DFT results

Compound & Space group & Case & Method & Thermopower at 600 K for a doping level of 1e+18 cm⁻³ [uV/K] & Thermopower at 600 K for a doping level of 1e+19 cm⁻³ [uV/K] & Thermopower at 600 K for a doping level of 1e+20 cm⁻³ [uV/K] & Thermopower at 600 K for a doping level of 1e+21 cm⁻³ [uV/K] \\
\hline
MgCuAs & #129 & p-type carriers & HSE06 + spin-orbit coupling & 123 & 237 & 163 & 46 \\